DFT results

Ti5Sn3 intermetallic in P63/mcm, As incorporated on the Sn sublattice (As(Sn)), sublattice concentration 1/12 by r2SCAN → substitution energy -1.4 eV
Ca2AgAl7 intermetallic in P-4m2, Cu incorporated on the Ag sublattice (Cu(Ag)), sublattice concentration 1/4 by PBEsol → substitution energy 0.2 eV
wurtz-stannite Cu2MgSiSe4, B incorporated on the Si sublattice (B(Si)), sublattice concentration 1/4 by rMS-RPBEl (remark: doubtful: it includes the strain energy of another functional's geometry) → substitution energy 1.1 eV
SbS in P-3m1, Te incorporated on the Sb sublattice (Te(Sb)) (site 2 of 3), sublattice concentration 1/18 by r2SCAN-L (remark: doubtful: it includes the strain energy of another functional's geometry) → substitution energy 0.6 eV
barium vanadium nitride (Ba2VN3) in Cmce, Ge incorporated on the N sublattice (Ge(N)) (site 2 of 3), sublattice concentration 1/12 by r2SCAN → substitution energy 3.2 eV
In6Te2Se3S in P3m1, Pb incorporated on the In sublattice (Pb(In)) (site 6 of 6), sublattice concentration 1/18 by r2SCAN+D3(BJ) → substitution energy 1.3 eV
YPd5Ga intermetallic in P4/mmm, Cd incorporated on the Ga sublattice (Cd(Ga)), sublattice concentration 1/4 by MACE-MPA-0 (machine-learned potential) → substitution energy 1.7 eV
A15 Nb3Ge in Pm-3n, Au substituting for Nb, 1 in 24 by MACE-MPA-0 (machine-learned potential) → substitution energy 0.9 eV
Bi2Ag2O2SSe in P4mm, Sn incorporated on the Bi sublattice (Sn(Bi)) (site 2 of 2), sublattice concentration 1/8 by optPBE-vdW (remark: doubtful: it includes the strain energy of another functional's geometry) → substitution energy 0.3 eV
spinel Mg2SiO4, Te incorporated on the Mg sublattice (Te(Mg)), sublattice concentration 1/8 by BEEF-vdW (remark: doubtful: it includes the strain energy of another functional's geometry) → substitution energy 7.9 eV
zirconium tin selenide (ZrSnSe4) in Cmc21, Br incorporated on the Se sublattice (Br(Se)) (site 4 of 4), sublattice concentration 1/24 by optB86b-vdW (remark: doubtful: it includes the strain energy of another functional's geometry) → substitution energy -0.7 eV
Sr2AlNbO6 in Fm-3m, Pd substituting for Nb, 1 in 4 by PBEsol → substitution energy 10.0 eV
CaAu10Ag2 intermetallic in P-1, Mg incorporated on the Ag sublattice (Mg(Ag)), sublattice concentration 1/4 by HSE06 → substitution energy -1.2 eV
BaWO4 in C2/c, Ir substituting for W, 1 in 4 by r2SCAN → substitution energy 8.5 eV
ordered Sn0.5Ge0.5Si2N4 in Pm, Al incorporated on the Si sublattice (Al(Si)) (site 3 of 4), sublattice concentration 1/8 by MACE-MPA-0 (machine-learned potential) → substitution energy 0.9 eV
Y6PdNi intermetallic in Pmc21, Sc incorporated on the Y sublattice (Sc(Y)) (site 2 of 4), sublattice concentration 1/24 by vdW-DF2 (remark: doubtful: it includes the strain energy of another functional's geometry) → substitution energy 0.2 eV
Al4C2SSe in I-4, Cl substituting for Se, 1 in 8 by SevenNet-0 (machine-learned potential) → substitution energy -0.8 eV
breyite (CaSiO3) in P-1, Na incorporated on the Ca sublattice (Na(Ca)) (site 3 of 3), sublattice concentration 1/6 by BLYP (remark: doubtful: it includes the strain energy of another functional's geometry) → substitution energy 4.9 eV
Ti3In in Pm-3m, Ge substituting for In, 1 in 8 by PBEsol → substitution energy -1.0 eV
Mg2Ag5Cu intermetallic in Pbam, Zn incorporated on the Mg sublattice (Zn(Mg)), sublattice concentration 1/8 by PBEsol → substitution energy 0.5 eV
hafnium cobalt germanide (Hf4Co7Ge6) in Im-3m, Sb incorporated on the Co sublattice (Sb(Co)) (6-fold site), sublattice concentration 1/14 by HSE06 (remark: doubtful: it includes the strain energy of another functional's geometry) → substitution energy 4.8 eV
Ta2Co2Al intermetallic in P4/mbm, Ga incorporated on the Al sublattice (Ga(Al)), sublattice concentration 1/6 by PBEsol → substitution energy 0.2 eV
UPt2Sn in P63/mmc, Ga substituting for Sn, 1 in 8 by PBEsol → substitution energy 0.2 eV
haydeeite (MgH6Cu3O6Cl2), P incorporated on the O sublattice (P(O)), sublattice concentration 1/18 by N12 (remark: doubtful: it includes the strain energy of another functional's geometry) → substitution energy 4.1 eV